DFT results

At the rev-vdW-DF2 level, one Ta atom on free-standing monolayer 1H-NbS2 with two S vacancies, one in each face and as close as they can be (remark: the same calculation in r2SCAN+rVV10 missed its lab check; includes a lasting relaxation of the sheet; at its deepest site the atom has taken the place of one Nb, which it pushed off) shows a −ΔE_ads at the most stable site, relative to the free atom of 7.88 eV, a most favourable site energy per Ta atom relative to bulk Ta of 0.37 eV and a ΔE at the most stable site, relative to an adatom on the defect-free sheet of 0.04 eV.
At the rev-vdW-DF2 level, the reaction Ru(CH3)Cp(CO)2* → Ru(CH3)Cp(CO)* + CO* on Ru(0001) precovered with 10.1 H per nm² (lateral cell area: 1.59 nm²) (remark: this method missed its lab check on clean surfaces' barriers; the search may have missed a lower arrangement of the layer) shows a forward activation barrier from the adsorbed reactant of 0.26 eV, a transition-state energy relative to the gas-phase reactant of -2.24 eV and a coverage-induced shift of the transition-state energy from its clean-surface value, both relative to the gas phase of 0.40 eV.
At the HISS level, Cu on Si's site in 3C-SiC (F-43m) (net spin 2 μB at charge -1 and 1 μB at charge -2) (remark: the spin is unsure; such barriers missed their lab check, and real ones can be far lower) shows a Marcus electron-capture barrier, q = -1 of 0.06 eV.
At the RPBE + harmonic transition-state theory on rescaled r2SCAN geometries and vibrations level, one additional Cl atom incorporated in an amorphous Ru37Ta37N26 matrix (ensemble average over cells, tunneling effects ignored) (remark: not checked against measurements; a most stable site has a host atom moved to another place, and a lower one may have been missed; an unconverged hop may be higher; a site's energy may be too low, if the glass itself settled; leaves out a cell with no converged saddle; for H in metallic glasses such barriers are mostly above the measured ones; a learned potential made the glass; may be off by several orders of magnitude) shows a log10 diffusivity (m²/s, 25 °C) of -61.5, a log10 diffusivity (m²/s, 100 °C) of -50.6 and a log10 diffusivity (m²/s, 400 °C) of -31.2.
At the RPBE//rev-vdW-DF2 level, AlI4 on η2-CuAl(001), Al/Cu termination, axes chosen so that b < c < a (remark: the same calculation in rev-vdW-DF2 missed its lab check; some starts fell apart, so it may be short-lived) shows a formation energy E_f with respect to solid aluminum and gaseous HI and H2 of -5.33 eV.
According to rev-vdW-DF2, the band of the Mo-O stretch of O bonded to three Mg and Mo (mixed with the symmetric Mg-O stretch of O bonded to three Mg and Mo; skeletal bend at Mg bonded to six O; one mode per cell) at the reacting site after the step O-H* + MoO2Cl2 → O-MoO2Cl* + HCl on MgO(111) covered with bridging OH at 13.1 per square nanometre (A_cell = 0.9 nm²) (remark: not checked against measurements; the product may have lower forms) has a surface-normal component of the infrared intensity per cell of 93 km/mol.
According to harmonic transition-state theory on r2SCAN+rVV10//rev-vdW-DF2, the reaction of adsorbed cyclo[CH(O)CHCHCHCHCH] with adsorbed O to adsorbed cyclo[CCHCHCH(O)CHCH] and OH on Ir(100) (remark: the same calculation in rev-vdW-DF2 missed its lab check on barriers; the barrier may be too low, as DFT didn't follow the whole path; a lower minimum lies just before the saddle) has a log10 of the forward rate constant in s⁻¹ at 200 °C, per site at unit coverages of -0.1, a log10 of the forward rate constant in s⁻¹ at 300 °C, per site at unit coverages of 2.2 and a log10 of the forward rate constant in s⁻¹ at 400 °C, per site at unit coverages of 3.7.
According to PBEsol ΔSCF on HSE06 geometries, a Si atom (bonded to 4 C at 1.74 to 1.90 Å; 2.8 Å from the defect's centre; 3.7 Å into the 4H-SiC from the interface at the Si face (0001) of 4H-SiC) at a Si vacancy (charge +1; spin moment 1 μB; 5.8 Å into the 4H-SiC from the interface at the Si face (0001) of 4H-SiC) in a stack of 4H-SiC slab with SiO2-covered polar surfaces (remark: atoms' shifts narrowly missed their lab check; one small model of the interface; atoms move off their sites; the frozen core made Si's shifts 12% too large in test molecules) has an initial-state contribution to the Si 2p core-level shift relative to the mean line position inside defect-free 4H-SiC of -0.25 eV and a screening contribution to the Si 2p binding-energy shift, referenced to the average peak position inside the 4H-SiC without the defect of -0.04 eV.
According to LAK on r2SCAN geometries, a Ga atom (bonded to 4 O; 3.90 Å from the defect) at interstitial H (charge -1; as H on metal; nearest metals Ga at 1.7 Å, Zn at 1.8 Å, Ga at 2.7 Å, Ga at 3.1 Å and In at 3.2 Å) in amorphous oxide with a metal composition of In:Ga:Zn = 2:3:1 (remark: such values missed their lab check; a learned potential made the glass; usually not the lowest form at this charge) has a gallium-71 quadrupolar coupling C_Q of -8.9 MHz.
At the RPBE//r2SCAN+rVV10 level, the reaction OH(surface) + HCl(g) → Cl(surface) + H2O(g) on Cl-for-OH exchanged Si(111) (0.9 per nm²) starting from one OH on every top Si (A = 1.15 nm² per surface cell) (remark: r2SCAN+rVV10 missed its lab check on metals) shows a mean reaction energy between zero coverage and this coverage of -0.15 eV.
At the DFT-r2SCAN level, Rh incorporated on the Ti sublattice (Rh_Ti) in hexagonal TiB2 (titanium diboride) (P6/mmm, No. 191) shows a net Bader charge of rhodium of 0.10 e, a Rh magnetic moment of 0 Bohr magnetons, a relaxation volume of 1.1 Å^3, a d_min(Rh-B) of 2.40 Å and a d_min(Rh-Ti) of 3.03 Å.
At the r2SCAN+rVV10 level, one sulfur atom on free-standing monolayer hexagonal BN with a six-atom pore (one missing hexagon) (remark: barely checked against measurements) shows an energy required to remove the atom from its most stable site to the free-atom state of 5.90 eV and a ΔE vs a pristine-sheet adatom (deepest site) of -5.16 eV.